DFT results

crystal	theory	calculated minimum direct band gap [eV]
double perovskite Ba2ScNbO6	DD-r²SCANH	4.844